DFT results

- the reaction Ru(MeCp)2* → Ru(cyclo[C(CH2)CHCHCHCH])(MeCp)* + H* on Ru(0001) precovered with 7.5 NH per nm², 1.59 nm² cell: harmonic transition-state theory on rev-vdW-DF2 (remark: this method missed its lab check on clean surfaces' barriers; the layer has a lower arrangement that the search missed; any barrier to entering the layer is left out; may be too fast, as any rise to the separated fragments isn't counted) log10 of the reactive sticking coefficient at 300 °C, neglecting site blocking by the layer -3.9
- MoBr4* → MoBr3* + Br* on Mo(110) precovered with 10.7 NH/nm², 1.12 nm² cell: harmonic transition-state theory on RPBE//rev-vdW-DF2 (remark: may be too fast, as any rise to the separated fragments isn't counted) log10 of the reactive sticking coefficient at 300 °C, neglecting site blocking by the layer -0.9